Calculated properties

Within DFT (PBE), V2B2As in P63/mmc is found to have an average volume per atom of 10.5 Å³ per atom.